Crystal; Space group; Method; Wavelength of the reflectance dip [nm]; Reflectivity at the dip [%]
Al3Ni2Tm; P6/mmm, no. 191; r2SCAN; 440; 41